formula; system; functional; remark; (σ_max − σ_max,bulk)/σ_max,bulk, bulk pulled the same way in its primitive cell [%]
Σ3 (110) twist grain boundary in bcc Mo; pulled perpendicular to the grain boundary at 0 K with the cross-sectional lattice fixed, 39 sites, minimum width 2.7 Å, boundaries spaced 15 Å; PBEsol; not checked against measurements; -10.0